Computed values

Ba-Zn-Sn compound Ba₂Zn₂Sn (C2/c) by SOGGA (remark: doubtful: it includes the strain energy of another functional's geometry) => formation enthalpy -0.34 eV/atom
Pd-Ag-Al compound Pd₄Ag₃Al (I4/mmm) by MACE-MPA-0 (machine-learned potential) => V/N 16.1 Å³ per atom
Sc3CoIn2 (P4/mmm), at 5 GPa by TASK => calculated bandgap energy 0.00 eV
Cu-Ni-Sn compound Cu₂NiSn (R3m), under an applied pressure of 5 GPa by r2SCAN meta-GGA => cell length a 4.197 Å, cell length c 20.59 Å, mass density 9.659 g/cm³, mean nearest-neighbour distance 2.536 Å, shortest Sn nearest-neighbour distance 2.525 Å, longest Sn–neighbour distance in the first coordination sphere 3.031 Å